DFT results

Be1 H4 Na2 (P21/m) was studied in r2SCAN+rVV10, where its magnetic moment equals 0.00 μB per atom.